Task: estimate the GGA-PBEsol result for P6_3mc AlN ((0001) film, equibiaxial strain +2% (tensile positive)) (remark: not checked against measurements).
Answer: longitudinal wave velocity along the c axis at constant electric displacement 10.34 km s⁻¹

Q: What does r2SCAN ΔSCF on r2SCAN+rVV10 geometries give for a Si atom (bonded to 2 H and 2 Cl, and to O of the surface) of intact adsorbed SiH2Cl2 on bare MgO(100) (coverage 0.71 per nm²) (remark: not checked against measurements; a bond of the surface opens)?
A: The Si 2p3/2 BE shift relative to gas-phase SiH2Cl2 (Si bonded to 2 H and 2 Cl) is -2.54 eV, the Si 2p3/2 core-level shift in the initial-state approximation, referenced to Si with 2 H and 2 Cl bonded neighbours in gaseous SiH2Cl2 is -1.36 eV and the final-state term of ΔEB(Si 2p3/2) relative to Si coordinated to 2 H and 2 Cl in gaseous SiH2Cl2 is -1.18 eV.

Task: estimate the rev-vdW-DF2 result for the transition state for diffusion of O into the Si-terminated tetragonal WSi2(112) surface (adsorbed oxygen at 9.7 atoms per nm² (8 per cell), only the most loosely bound atom going subsurface, between its most favorable sites on the surface and at most 2.15 Å below it) (remark: the layer reconstructs the surface, and other reconstructions may be lower).
Answer: maximum displacement of a substrate atom due to all O atoms in the supercell 1.45 Å and energy needed to deform the host lattice to accommodate all O atoms in the cell 5.12 eV

Q: What does r²SCAN give for an ordered alloy formed by replacing 1 out of every 8 Si atoms with As in silicon (Fd-3m, cubic) (electrically neutral P-43m cell of Si7As, tensile test along [111], fully relaxed apart from the imposed strain)?
A: The min. Si-As distance at max. stress (neighbors defined at zero strain) is 2.4 Å, the maximum Si–As bond length at peak stress (bonds as defined in the unstrained crystal) is 3.24 Å, the min. Si-Si distance at max. stress (neighbors defined at zero strain) is 2.31 Å and the length of the longest original Si–Si bond at the stress maximum is 2.79 Å.

Q: What does r²SCAN give for Ti at the Σ11 (113)[1-10] symmetric tilt grain boundary in bcc Mo (most stable site, one solute atom per 0.99 nm²)?
A: The shortest Ti–Mo interatomic distance involving the solute is 2.68 Å, the Ti solute charge from Bader analysis is 1.31 e, the Hirshfeld-partitioned magnetic moment of solute Ti is 0.00 μB and the Ti solute Voronoi volume is 20.2 Å³.

Task: estimate the r2SCAN+rVV10 result for an O atom (bonded to Ru; one of 4 alike) of intact adsorbed RuO4 on a-InGaZnO4 with OH coverage of 6.9 nm⁻² (adsorbate coverage of 0.86 per nm²) (remark: one small patch, and a learned potential made the glass; the surface is metastable, as it has a lower form).
Answer: length of the O–Ru bond 1.69 Å and vertical offset Δz from the highest non-H atom of the pre-adsorption surface 0.7 Å

Task: estimate the r2SCAN-D4//PBE0-D3(BJ) result for the gas-phase reaction GaH2(iPr) → GaH3 + propene (remark: not checked against measurements).
Answer: heat of reaction at 298 K (ΔH, negative if exothermic) 95.4 kJ mol⁻¹

Task: estimate the PBEsol on HSE06 geometries result for interstitial C next to interstitial N in 4H-SiC (P63mc) (4H polytype, charge 0, spin 1/2, about C1 symmetry, nucleus: Si with 4 C at 1.84 to 1.89 Å, 2.75 Å from the atom with the most spin) (remark: this charge is never the stable one; the isotropic part lacks core polarization).
Answer: ²⁹Si isotropic hyperfine coupling constant -105 MHz and anisotropic part b of the silicon-29 hyperfine interaction (where A∥ = a + 2b) -7.13 MHz

Task: estimate the LC-ωPBE-D3(BJ)/SMD//B3LYP-D4 with no outer waters result for the aqueous conversion of [Cu(C6H5N3)(H2O)5]²⁺ (octahedral, doublet, ligand bound by 1 ring N, protonated at ring N) to [Cu(C6H5N3)(H2O)4]²⁺ (square pyramidal, doublet, ligand bound by 1 ring N, protonated at ring N) (balanced by liquid water; ligand, in any protonation state: benzotriazole) (remark: not checked against measurements; a structure keeps a stray imaginary mode).
Answer: standard Gibbs energy change (ΔG°, 25 °C) 0.0 kJ mol⁻¹

Task: estimate the PBEsol + Boltzmann transport with a constant relaxation time result for Pt2Mo-type VNi2 (Immm) (r2SCAN structure, axes a < b < c) (remark: the same calculation in r2SCAN missed its lab check on Hall coefficients for a constant mean free path; a component's sign depends on the scattering that is assumed; so anisotropic that a polycrystal's value can lie far from the mean).
Answer: weak-field ordinary Hall coefficient at 295 K with the magnetic field along the a axis 1.56 ×10⁻¹⁰ m³/C, ordinary RH at 295 K (H ∥ b, low-field limit, negative if electron-like) -0.530 ×10⁻¹⁰ m³/C, weak-field ordinary Hall constant at 295 K for a c-axis field (positive if hole-like) 0.746 ×10⁻¹⁰ m³/C and 295 K ordinary Hall coeff. (low field, avg. over directions, − for electrons, + for holes) 0.591 ×10⁻¹⁰ m³/C

Task: estimate the transition-state theory on CCSD(T)//PBE0-D3(BJ) result for the gas-phase reaction Zn(OtBu)2 → Zn(OH)(OtBu) + Me2C=CH2 (remark: not checked against measurements).
Answer: base-10 logarithm of the high-pressure limiting rate constant (in s⁻¹) at 200 °C -14.3, base-10 logarithm of the high-pressure limiting rate constant (in s⁻¹) at 300 °C -9.3 and base-10 logarithm of the high-pressure limiting rate constant (in s⁻¹) at 400 °C -5.7

Q: What does PBE0-D3(BJ)//ωB97X-D3(BJ) give for the gas-phase dissociative ionization e⁻ + BMe2(OEt) → BMe(OEt) + CH3⁺ + 2 e⁻ (remark: not checked against measurements)?
A: The thermodynamic energy threshold E_thr at 0 K is 14.22 eV.

Task: estimate the PBEsol on rescaled r2SCAN geometries result for the bound vacancy–sulfur pair in copper (Fm-3m, cubic) (remark: not checked against measurements).
Answer: log10 of the vacancy concentration per host atom required to trap 50% of the S at 100 °C -46.5, log10 of the vacancy concentration per host atom required to trap 50% of the S at 400 °C -26.3 and log10 of the vacancy concentration per host atom required to trap 50% of the S at 800 °C -16.9

Q: What does GGA-PBEsol give for the Ge_Ga-V_Ga complex in wurtzite gallium(III) nitride (at the global minimum of its migration energy profile) (remark: a rival form or path lies close; not checked against measurements)?
A: The minimum eigenvalue of the elastic dipole tensor P(q = -2), electron chemical potential at the VBM (positive for a defect that expands the host) is -0.1 eV, the intermediate principal value of the elastic dipole tensor (positive = expansive) for charge state -2, Fermi level at the VBM is 0.2 eV and the largest principal value of the elastic dipole tensor in charge state -2 with the Fermi level at the VBM (positive for lattice expansion) is 4.7 eV.

Q: What does ωB97M-V/C-PCM//B3LYP-D4 with no outer waters give for the aqueous equilibrium [Zn(H2O)6]²⁺ + P2O7⁴⁻ ⇌ [Zn(P2O7)(H2O)4]²⁻ + 2 H2O (ligand, in any protonation state: pyrophosphate) (remark: the same calculation in ωB97M-V/SMD missed its lab check)?
A: The log10 of the complex formation constant at 25 °C is 41.1.

Task: estimate the B2GP-PLYP-D3(BJ)//ωB97X-D3(BJ) result for the gas-phase dissociative electron attachment e⁻ + GeBrI3 → GeI3⁻ + Br (remark: not checked against measurements).
Answer: thermodynamic energy threshold E_thr at 0 K -0.76 eV